compound & symmetry & system & theory & DOS near E$_{F}$ (about ±0.4 eV) [states/eV per atom] \\
\hline
Ti2Ag & I4/mmm & Cd substituting for Ti, 10% Cd & HSEsol & 0.438 \\